{"compound": "the reaction SiCl3OCH3* → SiCl2OCH3* + Cl* on Si-terminated ZrSi2(021) (axes c < a < b)", "method": "rev-vdW-DF2", "remark": "the saddle is mainly another motion than the bond's breaking", "Si-Cl bond length in the transition state (breaking bond) [Å]": 2.11, "ν‡ (magnitude of the imaginary frequency, fixed slab) [cm⁻¹]": 61, "q_Bader(ads) at the TS [e]": -0.24, "zero-point vibrational energy correction to the forward reaction barrier [eV]": -0.01}
{"compound": "surface reaction Si2Cl6* → SiCl2SiCl3* + Cl* on silicon-terminated TaSi2(10-12) precovered with 6.5 CH3/nm²", "system": "surface cell area 1.53 nm²", "method": "rev-vdW-DF2", "remark": "the surface itself rearranges; the barrier may be too low, as DFT didn't follow the whole path", "Si-Cl bond length in the transition state (breaking bond) [Å]": 2.46, "ν‡ (magnitude of the imaginary frequency, fixed slab) [cm⁻¹]": 78, "q_Bader(ads) at the TS [e]": -0.63, "zero-point vibrational energy correction to the forward reaction barrier [eV]": -0.05}
{"compound": "decomposition of Si2Cl6* to SiCl2SiCl3* + Cl* over Ni/Si-terminated NiSi(111) in the presence of coadsorbed PF3 (2.6 nm⁻²)", "system": "surface cell area 1.16 nm²", "method": "rev-vdW-DF2", "remark": "the saddle is mainly another motion than the bond's breaking", "Si-Cl bond length in the transition state (breaking bond) [Å]": 2.11, "ν‡ (magnitude of the imaginary frequency, fixed slab) [cm⁻¹]": 89, "q_Bader(ads) at the TS [e]": -0.15, "zero-point vibrational energy correction to the forward reaction barrier [eV]": -0.01}
{"compound": "decomposition of SiH2Cl2* to SiH2Cl* + Cl* over Co/Si-terminated CoSi(100) in the presence of coadsorbed CO (3.4 nm⁻²)", "system": "surface cell area 1.17 nm²", "method": "rev-vdW-DF2", "remark": "the barrier may be too high, as the path starts above the reactants' lowest state", "Si-Cl bond length in the transition state (breaking bond) [Å]": 2.63, "ν‡ (magnitude of the imaginary frequency, fixed slab) [cm⁻¹]": 74, "q_Bader(ads) at the TS [e]": -0.36, "zero-point vibrational energy correction to the forward reaction barrier [eV]": -0.02}
{"compound": "the reaction SiCl* → Cl* + Si* on Rh(100)", "method": "rev-vdW-DF2", "Si-Cl bond length in the transition state (breaking bond) [Å]": 2.67, "ν‡ (magnitude of the imaginary frequency, fixed slab) [cm⁻¹]": 98, "q_Bader(ads) at the TS [e]": 0.44, "zero-point vibrational energy correction to the forward reaction barrier [eV]": -0.02}